Simulation summary

| Crystal | Symmetry | System | Method | Result |
|---|---|---|---|---|
| tetragonal YOCl | P4/nmm | N substituting for O, 1 in 8 | HSE06@PBE | calculated width of the largest electronic gap close to E_F 3.619 eV; calculated gap between the highest occupied and lowest unoccupied levels 1.950 eV; total spin moment m_s of the cell 1 μB; maximum site-projected spin moment 0.255 μB |
| γ-TeO2 | P212121 | (100) surface, 4.3 Å film | DFT (r2SCAN) | EA 2.26 eV |
| Cu2HgSiTe2S2 | Fmm2 | - | hybrid DFT (HSE06) | mass per unit volume 5.869 g/cm³; average nearest-neighbor distance 2.360 Å; unit cell dimension a 8.267 Å; lattice constant b 8.374 Å; c lattice constant 11.04 Å; avg. distance from Te to its 4 NNs 2.608 Å |
| Rb2PoCl6 | I4/m | (101) surface, 17.9 Å film | DFT-PBEsol | E_surf 0.05 J/m^2 |